Calculated properties

FeAsS (P21/c) (at 4.5 GPa) was studied in DFT-r2SCAN, where its largest Fe–ligand distance in the first coordination shell equals 2.644 angstrom and its relative change in volume ΔV/V0 equals -2.702 %.
Within DFT-r2SCAN, FeAl (Imma) (biaxially strained by +3% in the (001) plane) is found to have a largest Fe–ligand distance in the first coordination shell of 3.228 angstrom and a (001) out-of-plane strain of -1.766 %.
FeCr₂S₄ (C2/m) (under 3 GPa pressure) was studied in DFT-r2SCAN, where its largest Fe–ligand distance in the first coordination shell equals 2.265 angstrom and its relative change in volume ΔV/V0 equals -2.280 %.
Within DFT-r2SCAN, Fe₃Ga (Immm) (+2% axial strain in the [010] direction) is found to have a largest Fe–ligand distance in the first coordination shell of 3.015 angstrom and an average lateral strain of -0.594 %.